Calculated properties

At the ωB97M-V//PBE0-D3(BJ) level, the gas-phase reaction [GaCl2(OAc)]2 → 2 GaCl2(OAc) (remark: not checked against measurements) shows a ΔG (298 K, 1 bar) of 52 kJ mol⁻¹, a ΔG (500 K, 1 bar) of 10 kJ mol⁻¹ and a ΔG (700 K, 1 bar) of -31 kJ mol⁻¹.

According to ωB97M-V//PBE0-D3(BJ), the gas-phase reaction Pd(PF3)3 → Pd(PF3)2 + PF3 (remark: not checked against measurements) has a ΔG (298 K, 1 bar) of 41 kJ mol⁻¹, a ΔG (500 K, 1 bar) of 5 kJ mol⁻¹ and a ΔG (700 K, 1 bar) of -32 kJ mol⁻¹.

At the ωB97M-V//PBE0-D3(BJ) level, the gas-phase reaction MoCl5(AsH3) → MoCl5 + AsH3 (remark: this method missed its lab check) shows a ΔG (298 K, 1 bar) of -1 kJ mol⁻¹, a ΔG (500 K, 1 bar) of -32 kJ mol⁻¹ and a ΔG (700 K, 1 bar) of -62 kJ mol⁻¹.